tetragonal strontium magnesium tungstate, -1% biaxial strain in the (001) plane | DFT-PBEsol | calculated band gap E_g: 3.1 eV; vs experiment: unstrained Sr2MgWO6 (I4/m): optical gap = 3.6 eV (onset of absorption, approximate)
Ge2SiN4 (space group I-42d), -3.6% biaxial strain in the (001) plane, other dimensions held | HSE06@PBE | calculated band gap E_g: 4.7 eV
Pb3Si5 (space group C222) | DFT (LDA) | calculated band gap E_g: 0.0 eV
Pb2HfTiO6 (space group Imm2) | hybrid DFT (HSE06) | calculated band gap E_g: 3.9 eV